{"compound": "InxGa1−xAs (x = 0.125)/AlxGa1−xAs (x = 0.6875), strained to In0.125Ga0.875As (001)", "method": "HSE06 + spin-orbit coupling", "conduction-band edge of the second layer above that of the first layer [eV]": 0.470, "valence-band edge of the first layer above that of the second layer [eV]": 0.377, "computed bandgap of the first layer [eV]": 1.05, "computed bandgap of the second layer [eV]": 1.90}
{"compound": "In0.9375Ga0.0625As/AlSb on In0.875Al0.125As(110)", "method": "HSE06 + spin-orbit coupling", "conduction-band edge of the second layer above that of the first layer [eV]": 1.16, "valence-band edge of the first layer above that of the second layer [eV]": -0.310, "computed bandgap of the first layer [eV]": 0.333, "computed bandgap of the second layer [eV]": 1.18}
{"compound": "Si1−xGex (x = 0.3125)/Si1−xGex (x = 0.46875), strained to Si (001)", "method": "HSE06 + spin-orbit coupling", "conduction-band edge of the second layer above that of the first layer [eV]": 0.0645, "valence-band edge of the first layer above that of the second layer [eV]": -0.161, "computed bandgap of the first layer [eV]": 0.896, "computed bandgap of the second layer [eV]": 0.799}
{"compound": "AlxGa1−xAs (x = 0.1875)/InxAl1−xP (x = 0.25), strained to GaAs (001)", "method": "HSE06 + spin-orbit coupling", "conduction-band edge of the second layer above that of the first layer [eV]": -0.206, "valence-band edge of the first layer above that of the second layer [eV]": 0.721, "computed bandgap of the first layer [eV]": 1.53, "computed bandgap of the second layer [eV]": 2.05}
{"compound": "CdS0.375Se0.5625Te0.0625/CdSe, strained to ZnTe (001)", "method": "HSE06 + spin-orbit coupling", "conduction-band edge of the second layer above that of the first layer [eV]": -0.0477, "valence-band edge of the first layer above that of the second layer [eV]": 0.00139, "computed bandgap of the first layer [eV]": 1.43, "computed bandgap of the second layer [eV]": 1.38}
{"compound": "β-In0.25Ga1.75O3/β-AlGaO3 on β-Al0.25Ga1.75O3(−201)", "method": "a dielectric-dependent hybrid + spin-orbit coupling", "conduction-band edge of the second layer above that of the first layer [eV]": 0.888, "computed bandgap of the first layer [eV]": 4.90, "computed bandgap of the second layer [eV]": 6.14}
{"compound": "Si0.5625Ge0.375Sn0.0625/Si, strained to Si (001)", "method": "HSE06 + spin-orbit coupling", "conduction-band edge of the second layer above that of the first layer [eV]": -0.0991, "valence-band edge of the first layer above that of the second layer [eV]": 0.623, "computed bandgap of the first layer [eV]": 0.598, "computed bandgap of the second layer [eV]": 1.12}
{"compound": "Al0.0625Ga0.9375Sb/In0.0625Al0.9375As on In0.5625Ga0.4375As(110)", "method": "HSE06 + spin-orbit coupling", "conduction-band edge of the second layer above that of the first layer [eV]": 0.0715, "valence-band edge of the first layer above that of the second layer [eV]": 1.26, "computed bandgap of the first layer [eV]": 0.444, "computed bandgap of the second layer [eV]": 1.78}
{"compound": "In0.5625Al0.0625Ga0.375As/In0.1875Al0.8125As0.8125Sb0.1875 on InP(001)", "method": "HSE06 + spin-orbit coupling", "conduction-band edge of the second layer above that of the first layer [eV]": 0.834, "valence-band edge of the first layer above that of the second layer [eV]": 0.165, "computed bandgap of the first layer [eV]": 0.691, "computed bandgap of the second layer [eV]": 1.69}
{"compound": "In0.375Ga0.625As0.625P0.375/In0.5625Al0.3125Ga0.125P, strained to GaAs (001)", "method": "HSE06 + spin-orbit coupling", "conduction-band edge of the second layer above that of the first layer [eV]": 0.423, "valence-band edge of the first layer above that of the second layer [eV]": 0.539, "computed bandgap of the first layer [eV]": 1.25, "computed bandgap of the second layer [eV]": 2.21}
{"compound": "In0.375Ga0.625As0.125Sb0.875/AlxGa1−xSb (x = 0.1875), strained to GaSb (001)", "method": "HSE06 + spin-orbit coupling", "conduction-band edge of the second layer above that of the first layer [eV]": 0.378, "valence-band edge of the first layer above that of the second layer [eV]": 0.122, "computed bandgap of the first layer [eV]": 0.300, "computed bandgap of the second layer [eV]": 0.800}
{"compound": "β-(AlxGa1−x)2O3 (x = 0.125)/β-(AlxGa1−x)2O3 (x = 0.625), strained to β-AlIn0.25Ga0.75O3 (001)", "method": "a dielectric-dependent hybrid + spin-orbit coupling", "conduction-band edge of the second layer above that of the first layer [eV]": 0.933, "computed bandgap of the first layer [eV]": 5.30, "computed bandgap of the second layer [eV]": 6.40}